LaAuIn5 in P4/mmm by BEEF-vdW => density of states within about 0.2 eV of the Fermi level 0.484 states/eV per atom
TiTa4Fe5 in P4/mmm, -1.2% (001) biaxial strain by DFT (r2SCAN) => density of states within about 0.2 eV of the Fermi level 0.587 states/eV per atom, spin polarisation near the Fermi level 64.13 %, largest spin moment on one atom 1.467 μB
ordered Nb0.5Ta0.5SSe in C2/m by HSE06+D3(BJ) => density of states within about 0.2 eV of the Fermi level 0.365 states/eV per atom
Hf2WSe3Te3 in P3m1 by hybrid DFT (HSE06) => density of states within about 0.2 eV of the Fermi level 0.150 states/eV per atom
PtGe3Ni2Si3 in Amm2, 16 GPa by BLYP (remark: doubtful) => density of states within about 0.2 eV of the Fermi level 0.357 states/eV per atom
La2Ni4Al3Si in P-4m2 by DFT (r2SCAN) => density of states within about 0.2 eV of the Fermi level 0.702 states/eV per atom
Fe3Cu4 in R3 by hybrid DFT (HSE06) => density of states within about 0.2 eV of the Fermi level 0.285 states/eV per atom, spin polarisation near the Fermi level -26.98 %, largest spin moment on one atom 3.118 μB
LaSb in P4/mmm by hybrid DFT (HSE06) (remark: doubtful) => density of states within about 0.2 eV of the Fermi level 0.447 states/eV per atom, mean Fermi velocity 2.760 10⁵ m/s
CdY2GaO in P4/mmm by hybrid DFT (HSE06) => density of states within about 0.2 eV of the Fermi level 0.372 states/eV per atom
V5Ta3 in P4/mmm by DFT-LDA => density of states within about 0.2 eV of the Fermi level 1.620 states/eV per atom
MnCo2InN in P4/mmm, -0.8% uniaxial deformation along [001] by DFT (PBEsol) => density of states within about 0.2 eV of the Fermi level 1.114 states/eV per atom, spin polarisation near the Fermi level -15.88 %, largest spin moment on one atom 1.950 μB, magnetocrystalline anisotropy (positive for an easy axis) -0.015 meV/atom, magnetocrystalline anisotropy per volume (positive for an easy axis) -0.217 MJ/m³, orbital moment of the most magnetic element 0.028 μB
Ca6Y2O in Fm-3m, on the lattice of Ca6Sc2O by DFT (r2SCAN) => density of states within about 0.2 eV of the Fermi level 1.278 states/eV per atom
RuPd2Si4 in R-3m, fixed RuNi2Si4 cell by SG4 => density of states within about 0.2 eV of the Fermi level 0.338 states/eV per atom
In4BN2As3 in R3m by DFT (r2SCAN) => density of states within about 0.2 eV of the Fermi level 0.136 states/eV per atom
Zr3Pd3Al2Ga in Amm2 by MN15-L => density of states within about 0.2 eV of the Fermi level 0.488 states/eV per atom
USn in R-3m by PBEsol+SOC => density of states within about 0.2 eV of the Fermi level 2.376 states/eV per atom, largest spin moment on one atom 1.613 μB, largest orbital moment on one atom, in size 0.799 μB
ordered Hf0.5Ti0.5MoSi2 in Pmm2 by r2SCAN+rVV10 => density of states within about 0.2 eV of the Fermi level 0.422 states/eV per atom
Y4CoCuS2 in Amm2, +3% biaxial strain in the (001) plane by DFT (r2SCAN) => density of states within about 0.2 eV of the Fermi level 0.628 states/eV per atom, energy relative to the unstrained cell 17.99 meV/atom, mean in-plane stress, positive in tension 4.333 GPa
PdZn8 in I4/mmm, fixed PdAu8 cell by DFT (r2SCAN) => density of states within about 0.2 eV of the Fermi level 0.373 states/eV per atom
MoCrPt6 in P4/mmm, +2% (100) biaxial strain by DFT (PBEsol) => density of states within about 0.2 eV of the Fermi level 0.912 states/eV per atom, spin polarisation near the Fermi level 44.09 %, largest spin moment on one atom 3.149 μB, energy relative to the unstrained cell 11.75 meV/atom, mean in-plane stress, positive in tension 6.159 GPa
ZrPo in P63/mmc by hybrid DFT (HSE06) => density of states within about 0.2 eV of the Fermi level 0.279 states/eV per atom
NbSiSe in P4/nmm, +1.6% (001) biaxial strain, out-of-plane dimension fixed by LDA (VWN) => density of states within about 0.2 eV of the Fermi level 0.443 states/eV per atom
PbGe3Se6 in Pm, sheared by +4.5% between the [100] and [010] axes by hybrid DFT (HSE06) => density of states within about 0.2 eV of the Fermi level 0.216 states/eV per atom
CaPdMn in Imma by DFT (r2SCAN) (remark: not the ground state) => density of states within about 0.2 eV of the Fermi level 0.636 states/eV per atom, spin polarisation near the Fermi level -50.79 %, largest spin moment on one atom 3.808 μB
La3PbB in Pm-3m, on the lattice of Tm3PbB by DFT (r2SCAN) => density of states within about 0.2 eV of the Fermi level 0.547 states/eV per atom
ZrTaSe2Te2 in P-3m1, at 2 GPa by rVV10 => density of states within about 0.2 eV of the Fermi level 0.506 states/eV per atom
Au8In in I4/mmm, -2.25% uniaxial deformation along [110] by optPBE-vdW => density of states within about 0.2 eV of the Fermi level 0.317 states/eV per atom
1T-NbS2 in P-3m1 by GFN1-xTB (tight binding) => density of states within about 0.2 eV of the Fermi level 1.105 states/eV per atom, mean Fermi velocity 2.083 10⁵ m/s
CdCuZn2Se4 in I-42m, on the lattice of MgCuZn2Se4 by TASK => density of states within about 0.2 eV of the Fermi level 0.593 states/eV per atom
HfZr5GaSb2 in Amm2, -2% biaxial strain in the (001) plane by DFT-LDA => density of states within about 0.2 eV of the Fermi level 0.345 states/eV per atom
Ru3GaC in Pm-3m by DFT (PBEsol) => density of states within about 0.2 eV of the Fermi level 1.005 states/eV per atom, shear modulus (Hill average) 135.3 GPa, Young's modulus (Hill average) 348.9 GPa, elastic constant C11 544.6 GPa, elastic constant C12 142.0 GPa, elastic constant C44 103.2 GPa
Mn5Fe2Co3 in P4/mmm, +2% (100) biaxial strain, out-of-plane dimension fixed by DFT (PBEsol) (remark: doubtful: the average over energy may be far from the value at the Fermi level itself, and can even change the other way) => density of states within about 0.2 eV of the Fermi level 0.973 states/eV per atom